reaction Ti(N(CH3)2)2(Cp)* → Ti(N(CH3)2)(Cp)* + N(CH3)2* on Si-terminated TiSi(210) (axes b < c < a); optB88-vdW//rev-vdW-DF2 (remark: this method puts whole depositions too far uphill); ΔE of reaction with adsorbates at infinite separation -0.09 eV
defective α-AlF<sub>3</sub>(01-12) surface with one AlF<sub>3</sub> added as an ad-unit, reaction Al* + PMe3(g) → Al(PMe3)* at the added Al atom (originally bonded to 5 F), A = 1.92 nm² per surface cell; HSE06-D3(BJ)//r2SCAN+rVV10 (remark: not checked against measurements; a state may be metastable); ligand uptake energy (negative = exothermic) -0.99 eV
a shorted capacitor of polar (Pca21) Hf0.5Zr0.5O2 (001) between W(110) electrodes, 8 cation planes thick, ordered alloy, bcc W strained to fit the film, abrupt single-domain model, polarization counted from cubic fluorite, with 1/2 N added for each outermost cation at its top interface, polarized toward the top interface; RPBE on r2SCAN+rVV10 geometries (remark: not checked against measurements); electric field in the film perpendicular to the interfaces (positive in the polarisation direction) 1.3 MV/cm
F in place of one Ni atom in the top plane of the ferromagnetic Ni(111) surface, structural relaxation displaces fluorine from the site; BEEF-vdW on rescaled rev-vdW-DF2 geometries (remark: the same calculation in rev-vdW-DF2 missed its lab check on pure metals); energy to replace nickel with fluorine, using ferromagnetic solid nickel and gas-phase HF minus ½ H<sub>2</sub> as reservoirs 0.43 eV; segregation energy relative to the equivalent site 4.0 Å below the surface (negative if this site is favored) -2.50 eV